1. CoNiAl2 (Pmm2), +1% uniaxial strain along [001]: PBE DOS within ~0.2 eV of EF 0.637 states/eV per atom, mean magnitude of the group velocity on the Fermi surface 3.057 10⁵ m/s, strain energy 0.673 meV atom⁻¹, uniaxial tensile stress (negative in compression) 1.634 GPa